DFT results

Calculations on interstitial H in a non-crystalline In-Ga-Zn mixed oxide (In:Ga:Zn = 5:1:3 by moles of metal) (number of atoms: 168, sample index: 2) with r2SCAN (remark: a learned potential made the glass; not checked against measurements) yield a mean relative energy of all O-site configurations vs. the lowest-energy structure found, charge +1 of 1.20 eV and a site-to-site energy standard deviation over all O sites, charge +1 of 0.40 eV. Calculations on interstitial hydrogen in amorphous gallium zinc oxide (Ga:Zn = 1:5) (number of atoms: 150, sample index: 2) with r2SCAN (remark: a learned potential made the glass; not checked against measurements) yield a mean relative energy of all O-site configurations vs. the lowest-energy structure found, charge +1 of 0.82 eV and a site-to-site energy standard deviation over all O sites, charge +1 of 0.39 eV. Calculations on V_O in amorphous Ga-Zn-O (Ga:Zn = 5:1 at. ratio) (number of atoms: 174, sample index: 5) with r2SCAN (remark: a learned potential made the glass; not checked against measurements) yield a mean ΔE over all O sites (local relaxation only, reference: most stable form found), charge +2 of 1.89 eV and a width (σ) of the energy distribution over all O sites, q = +2, each only locally relaxed of 0.83 eV. With r2SCAN, we obtain for oxygen vacancy in 5:1:6 amorphous In-Ga-Zn oxide (In:Ga:Zn cation ratio) (number of atoms: 162, sample index: 1) (remark: a learned potential made the glass; not checked against measurements) a mean ΔE over all O sites (local relaxation only, reference: most stable form found), charge +2 of 1.44 eV and a width (σ) of the energy distribution over all O sites, q = +2, each only locally relaxed of 0.71 eV. Calculations on interstitial hydrogen in amorphous gallium zinc oxide (Ga:Zn = 2:1) (number of atoms: 168, sample index: 7) with r2SCAN (remark: a learned potential made the glass; not checked against measurements) yield a mean relative energy of all O-site configurations vs. the lowest-energy structure found, charge +1 of 0.79 eV and a site-to-site energy standard deviation over all O sites, charge +1 of 0.43 eV. Calculations on interstitial hydrogen in amorphous indium gallium oxide (In:Ga = 1:1) (number of atoms: 180, sample index: 7) with r2SCAN (remark: a learned potential made the glass; not checked against measurements) yield a mean relative energy of all O-site configurations vs. the lowest-energy structure found, charge +1 of 1.19 eV and a site-to-site energy standard deviation over all O sites, charge +1 of 0.43 eV. With r2SCAN, we obtain for interstitial H in amorphous Ga2O3 (180-atom sample no. 3) (remark: a learned potential made the glass; not checked against measurements) a mean relative energy of all O-site configurations vs. the lowest-energy structure found, charge +1 of 0.92 eV and a site-to-site energy standard deviation over all O sites, charge +1 of 0.43 eV. Calculations on interstitial H in amorphous In-Ga-Zn oxide (In:Ga:Zn = 2:1:3) (162-atom sample no. 3) with r2SCAN (remark: a learned potential made the glass; not checked against measurements) yield a mean relative energy of all O-site configurations vs. the lowest-energy structure found, charge +1 of 0.73 eV and a site-to-site energy standard deviation over all O sites, charge +1 of 0.31 eV. Calculations on oxygen vacancy in 3:1:1 amorphous In-Ga-Zn oxide (In:Ga:Zn cation ratio) (number of atoms: 168, sample index: 3) with r2SCAN (remark: a learned potential made the glass; not checked against measurements) yield a mean ΔE over all O sites (local relaxation only, reference: most stable form found), charge +2 of 1.49 eV and a width (σ) of the energy distribution over all O sites, q = +2, each only locally relaxed of 0.64 eV. With r2SCAN, we obtain for interstitial H in amorphous In-Ga-Zn oxide (In:Ga:Zn = 2:3:1) (174-atom sample no. 3) (remark: a learned potential made the glass; not checked against measurements) a mean relative energy of all O-site configurations vs. the lowest-energy structure found, charge +1 of 0.76 eV and a site-to-site energy standard deviation over all O sites, charge +1 of 0.40 eV. With r2SCAN, we obtain for oxygen vacancy in 1:1:2 amorphous In-Ga-Zn oxide (In:Ga:Zn cation ratio) (number of atoms: 162, sample index: 2) (remark: a learned potential made the glass; not checked against measurements) a mean ΔE over all O sites (local relaxation only, reference: most stable form found), charge +2 of 1.83 eV and a width (σ) of the energy distribution over all O sites, q = +2, each only locally relaxed of 0.73 eV. With r2SCAN, we obtain for oxygen vacancy in 1:3:6 amorphous In-Ga-Zn oxide (In:Ga:Zn cation ratio) (number of atoms: 154, sample index: 3) (remark: a learned potential made the glass; not checked against measurements) a mean ΔE over all O sites (local relaxation only, reference: most stable form found), charge +2 of 1.43 eV and a width (σ) of the energy distribution over all O sites, q = +2, each only locally relaxed of 0.69 eV. Calculations on interstitial hydrogen in amorphous indium zinc oxide (In:Zn = 1:2) (number of atoms: 156, sample index: 2) with r2SCAN (remark: a learned potential made the glass; not checked against measurements) yield a mean relative energy of all O-site configurations vs. the lowest-energy structure found, charge +1 of 1.00 eV and a site-to-site energy standard deviation over all O sites, charge +1 of 0.35 eV. With r2SCAN, we obtain for V_O in amorphous In-Zn-O (In:Zn = 1:5 at. ratio) (number of atoms: 150, sample index: 6) (remark: a learned potential made the glass; not checked against measurements) a mean ΔE over all O sites (local relaxation only, reference: most stable form found), charge +2 of 1.20 eV and a width (σ) of the energy distribution over all O sites, q = +2, each only locally relaxed of 0.52 eV. With r2SCAN, we obtain for interstitial hydrogen in amorphous indium zinc oxide (In:Zn = 2:1) (number of atoms: 168, sample index: 8) (remark: a learned potential made the glass; not checked against measurements) a mean relative energy of all O-site configurations vs. the lowest-energy structure found, charge +1 of 0.90 eV and a site-to-site energy standard deviation over all O sites, charge +1 of 0.42 eV. Calculations on V_O in amorphous In-Ga-O (In:Ga = 1:5 at. ratio) (number of atoms: 180, sample index: 4) with r2SCAN (remark: a learned potential made the glass; not checked against measurements) yield a mean ΔE over all O sites (local relaxation only, reference: most stable form found), charge +2 of 1.61 eV and a width (σ) of the energy distribution over all O sites, q = +2, each only locally relaxed of 0.83 eV.